Computed values

* 3C-BN voltage-blocking layer 20 µm thick with a dopant concentration of 4·10¹⁵ cm⁻³: Golden-rule ionisation rates on PBE orbitals with energies corrected to HSE06 holes' ionisation threshold 7.93 eV
* 2H-GaN (thickness 20 µm, doping 4e15 cm⁻³): Golden-rule ionisation rates on PBE orbitals with energies corrected to HSE06 holes' ionisation threshold 4.49 eV
* 2H-BP (thickness 20 µm, doping 2e15 cm⁻³): Golden-rule ionisation rates on PBE orbitals with energies corrected to HSE06 holes' ionisation threshold 4.07 eV
* 3C-BN voltage-blocking layer 3.3 µm thick with a dopant concentration of 7·10¹⁵ cm⁻³: Golden-rule ionisation rates on PBE orbitals with energies corrected to HSE06 holes' ionisation threshold 7.93 eV
* 10-µm-thick 3C-AlGaN₂ drift layer with a doping concentration of 1 × 10¹⁶ cm⁻³: Golden-rule ionisation rates on PBE orbitals with energies corrected to HSE06 holes' ionisation threshold 5.27 eV